monoclinic SnCd₂STe₂ (C2/m, #12) by r2SCAN -> calculated density 6.470 g/cm^3, average distance from each atom to its closest neighbor 2.876 Å, lattice parameter a 7.351 Å, unit-cell parameter b 12.76 Å, lattice constant c 7.346 Å, conventional unit cell angle β 109.9 deg
NaP3O8 (C2/m), -2% uniaxial strain along [001] by GW (G0W0@HSE06) -> calculated direct band gap 8.953 eV
triclinic C₁₀H₅Cl₂NO₂ (P1̄, #2), at 1 GPa by PBE0 -> calculated band gap E_g 4.54 eV
cubic Mg₃Ni₃P₄ (magnesium nickel phosphide) (P4̄3m, #215) by MACE-MPA-0 (machine-learned potential) -> K_0 93 GPa
tetragonal Al₄BP₅ (I4̄m2, #119) by PBEsol -> volume per atom 18.5 Å3/atom
tetragonal RhPd₈ intermetallic (I4/mmm, #139), +2.25% biaxial strain in the (001) plane, other dimensions held by PBEsol -> electronic DOS in a window of about ±0.2 eV centered on the Fermi energy 2.280 states/eV per atom, energy relative to the unstrained structure 19.05 meV per atom, half-trace of the in-plane stress tensor (compression negative) 8.802 GPa
orthorhombic V₂ZrPd₄Ge₂Si₂ (Immm, #71) by HSE06 -> total magnetic moment per atom 0.47 μB/atom
tetragonal Ti₆CoPt intermetallic (I4/mmm, #139), +2% biaxial strain in the (001) plane by HSE06 (remark: doubtful: the average over energy may be far from the value at the Fermi level itself, and can even change the other way) -> electronic DOS in a window of about ±0.2 eV centered on the Fermi energy 0.860 states/eV per atom